DFT results

formula	space group	method	computed smallest direct gap [eV]	experiment
lithium indium ditelluride	#164	SOGGA11-X	2.980	LiInTe2 (chalcopyrite, I-42d): band gap = 1.46 eV
YSc2InN4	#160	CAM-B3LYP	6.030	-